Simulation summary

We ran MS1 on Ga$_{2}$CuSc$_{6}$ in P$\bar{6}$2m (remark: doubtful: it includes the strain energy of another functional's geometry) and found that its E$_{f}$ is -0.37 eV per atom.